r2SCAN predicts that Si: silicon with 1 Au, 2 C and 2 H added, and 2 Si removed, structure 4f9863 has an energy from the start of -4.16 eV. r2SCAN predicts that the monoclinic HfO$_{2}$(−111) surface with an additional 2 F and 1 H (configuration 782706) has an energy from the start of -0.55 eV. PBEsol predicts that SiC: 4H-SiC with 2 N and 1 H added, and 3 C removed, in charge state +1, structure 2debac has an energy from the start of -0.38 eV. PBEsol gives SiO2: α-quartz with 3 O added, in charge state −2, structure 07cc50 an energy from the start of -0.86 eV. PBEsol gives Cu: the Cu(111) surface with 3 O added, structure b8fe1c an energy from the start of -2.78 eV.